Computed values

formula	system	theory	remark	common logarithm of the transition-state theory (TST) rate per bond per second in 1 molar etchant at 80 °C
HF₂⁻ attack on a Sn(OH)F₂-OSn(OH)₃ cluster representing SnO₂ with Sn–O bond rupture in aqueous medium	3 additional explicit waters, etchant concentration 1 mol/L, via initial coordination of the entering group to the metal	r2SCAN-D4/SMD//B3LYP-D4	this method missed its lab check; the change with temperature is unreliable; the metal has fewer neighbors than in many solids, so may react far more easily than its film; the metal may hold too few waters; ωB97M-V's barriers on metals are below measured ones; forms with a further bridge, which can be much lower, were left out	1.2